Computed values

Crystal, Case, Functional, Remark, Result
reaction MoH2Cp2* + H* → MoH2(Cp)* + CpH* on Mo/Si-terminated tetragonal MoSi2(110), -, RPBE//rev-vdW-DF2, this method puts whole depositions too far uphill, reaction energy (each species adsorbed separately) -0.66 eV
α-cristobalite SiO2(101) with 2.4 OSiMe3 and 2.4 OH per nm², "etch step (*O)Si(CH3)3 + HF(g) + NH3(g) → *OH + NH3(g) + SiF(CH3)3(g) (HF breaking the last Si-O back bond, with NH3 as the proton's relay), 1.63 nm² cell", rev-vdW-DF2//r2SCAN+rVV10, not checked against measurements, "reaction energy (from the separated reactants to the separated products) -0.51 eV; reaction energy (from the separated reactants to the adsorbed products, before desorption) -1.53 eV; desorption energy of both gaseous products 1.02 eV"
CH3CH(CH3)NCCH3* dissociating to CH3CH(CH3)NCCH2* + H* on Al/Cu-terminated η2-CuAl(001) (b < c < a), -, optB88-vdW//rev-vdW-DF2, not checked against measurements, reaction energy (each species adsorbed separately) 0.08 eV
decomposition of CH3NCH2* to CH3NCH* and H* on the Sc/Si-terminated (010) surface of ScSi indexed with c < a < b, -, rev-vdW-DF2, not checked against measurements, reaction energy (each species adsorbed separately) 0.04 eV